Calculated properties

PBE+D3(BJ) run on SnGeF8 [C2/m], -1% uniaxial strain along [010] finished: lattice constant a = 9.240 angstrom, length of lattice vector b = 3.968 angstrom, c = 7.949 angstrom, crystallographic density Dx = 4.318 g/cm3, mean nearest-neighbor separation = 1.855 angstrom, distance from tin to the closest atom in its first coordination shell = 1.894 angstrom